Computed values

r2SCAN+rVV10 predicts that Mn2Rb2S6U (C2/m, no. 12) has a site moments (Mn) of 4.02 μB and a site moments (U) of 1.42 μB. DFT (r2SCAN) predicts that AgAu4Bi (P6/mmm) has an electrons per atom (filled shells, Ag 4d) of 9.9, a band centre from the Fermi level (filled shells, Ag 4d) of -4.63 eV, an electrons per atom (filled shells, Au 5d) of 9.8, a band centre from the Fermi level (filled shells, Au 5d) of -4.27 eV, an electrons per atom (filled shells, Bi 6s) of 2.0 and a band centre from the Fermi level (filled shells, Bi 6s) of -11.05 eV. hybrid DFT (HSE06) gives AgF6GeLi (P-31c, no. 163) a calculated least direct gap of 4.62 eV and a calculated band gap with spin-orbit coupling of 4.52 eV. DFT (r2SCAN) predicts that Ba2O4Si (Pnma, no. 62) has an electron density of states mass of 0.71 m_e, an effective density of conduction states at 300 K of 1.5e+19 per cm³, a distance to the next conduction band of 0.26 eV, a hole mass of 2.2 m_e, a hole density of states mass of 2.4 m_e and an effective density of valence states at 300 K of 9.6e+19 per cm³. DFT (r2SCAN) predicts that MoNi9Sc2 (P4/mmm, no. 123) has a mean Bader basin volume (Sc) of 9.3 Å³, a mean Bader basin volume (Mo) of 12.9 Å³ and a mean Bader basin volume (Ni) of 12.6 Å³. DFT (r2SCAN) predicts that Au5Cu (P-62m, no. 189) has a volume of 17 Å³ per atom. DFT (r2SCAN) gives LaPd5Sn2 (Immm) a unscreened plasma energy of free electrons of 4.11 eV, a least unscreened plasma energy over polarisations of 3.40 eV, a lowest plasmon of 11.54 eV, a sunlight absorbed by an opaque piece of 44 %, a daylight through a 10 nm film of 30 % and a width of hyperbolic range of 0.00 eV. r2SCAN+rVV10 predicts that IK4P21 (Cmcm, no. 63) has an elastic constant (C44) of 6.5 GPa, an elastic constant (C55) of 11.0 GPa and an elastic constant (C66) of 8.6 GPa. r2SCAN+U gives Cl8CrLi5 (Cmmm, no. 65) a net magnetic moment of 0.2 μB per atom. r2SCAN shifted to the HSE06 gap gives PbPtTiO6 (P-31c) a calculated onset above band gap of 0.17 eV, an onset of direct absorption at 10 per μm of 2.26 eV, a direct absorption at 589 nm of 3.6 per μm and an efficiency of an ideal solar cell 0.5 μm thick by direct absorption of 23.3 %. DFT (r2SCAN) gives AuCa2Pt2 (Immm, no. 71) an electrons per atom (filled shells, Pt 5d) of 9.4, a band centre from the Fermi level (filled shells, Pt 5d) of -3.04 eV, an electrons per atom (filled shells, Au 5d) of 9.8 and a band centre from the Fermi level (filled shells, Au 5d) of -4.69 eV. DFT (r2SCAN) predicts that Ge3Ni5 (Cmmm, no. 65) has a reflectance (450 nm) of 44 %, a reflectance (550 nm) of 49 %, a reflectance (633 nm) of 53 % and a reflectance (650 nm) of 54 %.